First-principles data

Calculations on a copper monovacancy in hexagonal La3CuSnSe7 (P63) with HSE06 hybrid DFT (remark: further charges may be stable) yield an ε(-/+) − E_v of 0.22 eV and an E_c − ε(-/+) of 1.96 eV.
Calculations on Cl on O's site in corundum-type In2O3 (R-3c) with HSE06 hybrid DFT yield an ε(0/+) − E_v of 2.72 eV and an E_c − ε(0/+) of 0.02 eV.